IrSbS (100) surface (space group Pmn2_1), thickness t = 7.7 Å | HSE (remark: doubtful: the step to a band edge, which was taken from another method's bands, may not hold here) | theoretical smallest direct gap: 0.294 eV
InAl2As3 (space group I-4m2), (100) surface, 8.2 Å film | PET-OMat-S (machine-learned potential) | surface energy: 0.6 J/m²